Computed values

DFT-r2SCAN predicts that AuNi4Sc (space group #216) has a ρ of 10.23 g/cm^3, a ΔE vs. competing phases of -23 meV per atom, an atomisation energy per atom of 4.72 eV atom⁻¹ and an electronic density of states at the Fermi level N(EF) of 0.85 per eV per atom.